Calculated properties

[DFT-HSE06] C14 TiCr2, (10-10) facet, 12.5 Å slab: calculated band gap = 0.00 eV
[HISS+SOC] CdZn3S2Te2 (P3m1), (11-20) facet, 8.3 Å slab: calculated band gap = 2.74 eV
[MS-B86bl] AgCu9 (Cmmm), (100) facet, 7.3 Å slab: calculated band gap = 0.00 eV
[DFT-HSE06] Cu4ZrS4 (I-42m), (001) surface, 16.0 Å film: calculated band gap = 2.37 eV